DFT results

HISS gives AgZnVO4 (I-4) (remark: doubtful) a direction-averaged hole mass mh (harmonic mean) of 5.256 m_0. optB88-vdW predicts that Sr4SbBr5 (C2/m) has a direction-averaged hole mass mh (harmonic mean) of 0.545 m_0. r²SCAN+D4+SOC gives BaLaAgS3 (P21/m) a direction-averaged hole mass mh (harmonic mean) of 0.797 m_0. SOGGA gives Li3PTe4 (Pmn21) a direction-averaged hole mass mh (harmonic mean) of 1.341 m_0. optB86b-vdW predicts that InSb3S2Te4 (P1) (remark: doubtful: the gap is so narrow that the bands may be inverted) has a direction-averaged hole mass mh (harmonic mean) of 0.277 m_0. r²SCAN gives Cs3H2F (I4/mmm) a direction-averaged hole mass mh (harmonic mean) of 0.938 m_0. GGA-PBEsol gives Li2TlICl2 (I-42m) a direction-averaged hole mass mh (harmonic mean) of 1.103 m_0, a maximum zone-centre vibrational frequency of the computational cell of 391.8 cm^-1 and a ΔH_mix relative to Li2TlI3 (P-4m2) and Li2TlCl3 (P-4m2) of -2.682 meV per atom. r²SCAN+rVV10 gives ZrSn2PtSe8 (C2) a direction-averaged hole mass mh (harmonic mean) of 0.442 m_0. r²SCAN predicts that ordered Mg0.25Cd0.75TiN2 (P1) has a direction-averaged hole mass mh (harmonic mean) of 1.244 m_0. r²SCAN predicts that In2CdGeSe4 (I-42m) (remark: doubtful: the gap is so narrow that the bands may be inverted) has a direction-averaged hole mass mh (harmonic mean) of 0.493 m_0. LDA gives NaAlSe2 (I-42d) a direction-averaged hole mass mh (harmonic mean) of 0.519 m_0. r²SCAN gives ordered CaSi0.5Ge0.5O3 (Fm-3m) (remark: doubtful) a direction-averaged hole mass mh (harmonic mean) of 0.912 m_0.